First-principles data

a Mo₃Cr₂LiO₁₂(100) slab (No. 2) was studied in the study of adsorption in HSE06+D4 (starting from r2SCAN's structures), where its HSE06-D4 adsorption energy of OH equals 0.01 eV.
Sn₅Co₂ (No. 15) was studied in r2SCAN meta-GGA, where its magnetization M equals 0.00 μB per atom.
Within a fit to the RPA's screening (on r2SCAN's bands), hexacelsian (barium aluminosilicate) (No. 147) is found to have a screening parameter of 1.35 Å⁻¹.
Within r2SCAN meta-GGA, Al₁₀Sr₃Si₂ (No. 139) is found to have a shear elastic modulus of 32 GPa and a Young's modulus of 82 GPa.
CuHgBeAlTe4 (Pc) was studied in r2SCAN+rVV10, where its computed minimum vertical gap between the valence and conduction bands equals 1.35 eV.
Within r2SCAN, for its lowest face, NiLa₂Si (No. 59) is found to have a surface formation energy per unit area of 0.69 J/m^2 and an electron work function of 2.15 eV.
Within r2SCAN with the RPA's correction, Au₂Sc (No. 139) is found to have a RPA-corrected average energy of a set of vacancies of 1.86 eV.
AgKCsTeBr (No. 36) was studied in r2SCAN meta-GGA, where its high-frequency dielectric constant ε∞ (r2SCAN) equals 4.60.
LuFrO₂ (No. 166) was studied in r2SCAN+rVV10, where its formation energy equals -2.84 eV/atom.
Within r2SCAN meta-GGA, the (111) surface of Sc4Hf3O12 (P-1) is found to have a surface energy γ of 1.02 J/m^2.
a Pt₂Lu₂O₇(110) slab (No. 227) was studied in r2SCAN meta-GGA, where its VBM depth below vacuum equals 4.66 eV.
Sr8Ru15P16 (P-4m2) was studied in r2SCAN meta-GGA, where its shear elastic modulus equals 49 GPa and its Young's modulus equals 124 GPa.
Hf₄Ge₅Se₅ (No. 139) was studied in r2SCAN+rVV10, where its formation energy equals -0.91 eV/atom.
Within r2SCAN meta-GGA, VGeSi (P4/nmm) is found to have a bulk modulus of 138 GPa.
Ta₂₆SmBC₂₆ (No. 164) was studied in r2SCAN meta-GGA, where its ρ_calc equals 14.07 g/cm^3, its decomposition energy (negative if stable) equals 28 meV atom⁻¹ and its density of states at the Fermi energy equals 0.30 per eV per atom.
a Co₂NaO₄(0001) slab (No. 166) was studied in r2SCAN meta-GGA, where its workfunction equals 2.02 eV.